{"formula": "gas-phase reaction CrCl → Cr + Cl", "xc": "PBE0-D3(BJ)", "BDE_298 [kJ mol⁻¹]": 368.3, "entropy change of the reaction at 298 K and 1 bar [J/(mol K)]": 88}